First-principles data

Cs2PbSnCl6 [P4/mmm]
functional: PBE
lowest zone-center optical phonon frequency (negative if imaginary): -51.88 cm-1

Sn₂ScNbO₆ [P4/mmm]
functional: SevenNet-0 (machine-learned potential)
V/N: 13.8 Å^3/atom

MgY2S4 [P-6m2], on the lattice of MgY2Se4
functional: PBE
lowest zone-center optical phonon frequency (negative if imaginary): 57.57 cm-1
mean electronic dielectric constant ε∞: 4.667
mean long-wavelength refractive index: 2.160
optical anisotropy Δn (ne − no): 0.379

Ba₂GaTaO₆ [P4/mmm]
functional: PBE
a-axis lattice constant: 4.054 Å
cell length c: 8.310 Å
calculated density: 7.554 g/cm³
⟨dNN⟩: 2.159 Å

Be₃CdS₃Se [R3m]
functional: r²SCAN
lowest zone-center optical phonon frequency (negative if imaginary): 47.92 cm-1
mean electronic dielectric constant ε∞: 5.502
mean long-wavelength refractive index: 2.345

hafnium zirconate [Cmmm], +3% equibiaxial strain in (001), other strain components zero
functional: LDA
theoretical bandgap energy: 3.37 eV

Pb₂Se₂VO₈Cl [P2₁], shear strain of +1.5% between the [010] and [100] directions
functional: PBEsol
remark: doubtful
conduction-band effective mass: 2.07 m₀

L12 LuAl₃, (001) plane strained biaxially by -1%
functional: PET-OMAD-S (machine-learned potential)
E_strained − E_unstrained: 1.883 meV per atom
mean in-plane stress (negative in compression): -1.756 GPa